Calculated properties

Crystal, Symmetry, Case, Method, Remark, Result
Al8In, "I4/mmm, tetragonal", "(001) surface, t_film = 8.0 Å", r2SCAN meta-GGA, doubtful, D(E) averaged from about 0.2 eV below to about 0.2 eV above E_F 0.461 states/eV per atom
Ta2CN, "P-6m2, hexagonal", "C-site S (S_C), sublattice concentration 1/8", DFT (PBEsol), -, substitutional energy -1.13 eV
CaSrSb2O2Se3, "Cm, monoclinic", -, SCAN, -, heat of formation -1.66 eV per atom
Al3CuMg3Ge2, "P-62m, hexagonal", "(10-10) surface, t_film = 5.8 Å", HSE06 hybrid DFT, doubtful, workfunction 4.23 eV
Cr4Ni, Fmmm, "(001) surface, 9.9 Å film", DFT (PBEsol), -, surface formation energy 3.58 J m⁻²
FeYB, "P4/nmm, tetragonal", "(101) surface, t_film = 12.7 Å", DFT (PBEsol), -, computed E_g 0.00 eV
Nb3WMo6, P21/m, "(010) surface, 4.5 Å film", DFT (PBEsol), -, workfunction 4.47 eV
MgAgBi, P4/nmm, "S substituting for Bi, 1 in 8", MS0, -, D(E) averaged from about 0.4 eV below to about 0.4 eV above E_F 0.263 states/eV per atom
La4SrSe5, "I4/mmm, tetragonal", "(001) surface, t_film = 15.1 Å", vdW-DF3-opt1, -, workfunction 2.76 eV
FeCr4Nb5, "P4/mmm, tetragonal", "(110) surface, t_film = 4.3 Å", r2SCAN meta-GGA, -, surface formation energy 2.27 J m⁻²
In5N2P3, "Cm, monoclinic", "neutral vacant P site (Va_P) (site 3 of 3), pure-element reservoirs, 30-atom supercell", PBEsol+D3(BJ), doubtful: it includes the strain energy of another functional's geometry, formation enthalpy 2.03 eV
Ga3In4As6Sb, "R3m, rhombohedral", "neutral vacant Ga site (Va_Ga) (next to 3 As and 1 Sb), pure-element reservoirs, 42-atom supercell", DFT-LDA, doubtful: it includes the strain energy of another functional's geometry, formation enthalpy 3.08 eV